Simulation summary

rhombohedral O6 Pb2 Ti1 Zr1 in R3m, Li<sub>Zr</sub>
functional: hybrid DFT (HSE06)
r<sub>min</sub>(Li–O), charge state q = -3: 1.98 Å
lithium displacement from the lattice site in the -3 charge state: 0.06 Å